DFT results

Compound; Space group; Case; Method; Remark; Result
barium nickelate (BaNiO3); P63mc, No. 186; point defect Cr(Ni), 1 out of 6; HSE06; doubtful; calculated largest Eg near the Fermi energy 2.708 eV
manganese disulfide (MnS2); Pm, No. 6; point defect Cu(i)^0, Mn-rich environment, 24 atoms per supercell; rVV10; -; E_form 0.2 eV
In3Ni7; C2/m, No. 12; (100) slab, d_slab = 6.5 Å; BLYP; -; DOS within ~0.2 eV of EF 1.098 states/eV per atom
NbPdSi; Pnma; -; GGA-PBEsol; -; volume per atom 15 Å3/atom
AlGaN2; P3m1; (11-20) surface, 6.3 Å film; HSE06@PBE; -; ionisation energy 6.7 eV
iron digermanide (FeGe2); -; film with its surfaces parallel to the (100) planes, thickness of about 9 Å, with substitution of the outermost Ge by Si; GGA-PBEsol; -; "DOS within ~0.2 eV of EF 0.629 states/eV per atom; degree of spin polarisation around EF -30.73 %; highest spin moment of any atom 1.531 μ_B"
Ba3Au4; -; (010) film, about 12 Å thick, with Ni for the outermost Au; r²SCAN; -; net magnetic moment μ 0.0 μB/atom
Rb2P2MnS6; P21/c, No. 14; (010) slab, d_slab = 18.3 Å; GAM; doubtful: it includes the strain energy of another functional's geometry; surface energy 0.1 J/m²
FeTl2LiF6; Fm-3m, No. 225; point defect V(Tl)^0, supercell size: 40 atoms; r2SCAN+rVV10; doubtful: the moment doesn't fit the electron count, so bands are partly filled on this k-mesh; "net μ_spin per cell 19.68 μ_B; highest spin moment of any atom 4.156 μ_B"
Mn4As6S3; R3m, No. 160; point defect Si(As) (site 2 of 4), 1 out of 12; r²SCAN; -; ΔE_sub 0.2 eV
ordered In0.5Ga0.25Al0.25Te; C2, No. 5; (100) slab, d_slab = 7.0 Å; HSE06; -; ionisation energy 5.6 eV
SnCuAg2Te4; I-42m, No. 121; (100) slab, d_slab = 9.2 Å; LDA; -; E_vac − EF 5.0 eV
Ga2PBi; I-42d; (110) surface, 4.2 Å film; SCAN; -; CBM depth below vacuum 3.7 eV
Ti3NbMn4; Pmmm; W substituting for Ti (14-fold site), 1 in 12; GGA-PBEsol; -; DOS within ~0.4 eV of EF 0.903 states/eV per atom
GaAuCa2; P4/mmm, No. 123; -; r²SCAN; -; DOS within ~0.4 eV of EF 0.542 states/eV per atom
ordered InGa0.5Al0.5O3; R-3, No. 148; -; GGA-PBEsol; -; volume per atom 11 Å3/atom